DFT results

CdGa2SnO6 (space group P-3m1) by r2SCAN+rVV10 (remark: doubtful: it includes the strain energy of another functional's geometry) => E_form -1.8 eV atom⁻¹
MgSr2BaSi2O8 (space group P-3m1) by SevenNet-0+D3(BJ) (machine-learned potential) => E_form -3.1 eV atom⁻¹
K6CO (space group P-6m2) by GGA-PBEsol => E_form 0.4 eV atom⁻¹
Cd3SSeTe (space group P3m1) by GGA-PBEsol => E_form -0.5 eV atom⁻¹
Al3CuNi2 (space group P4mm) by PW91 => E_form -0.4 eV atom⁻¹
AlTaTiC (space group P-6m2) by GGA-PBEsol (remark: doubtful: it includes the strain energy of another functional's geometry) => E_form -0.7 eV atom⁻¹
ZrGe2SiO8 (space group Pmmm) by GGA-PBE => E_form -2.2 eV atom⁻¹
Ti3Mo2Cu5 (space group P3m1) by LDA+SOC (remark: doubtful: it includes the strain energy of another functional's geometry) => E_form 0.2 eV atom⁻¹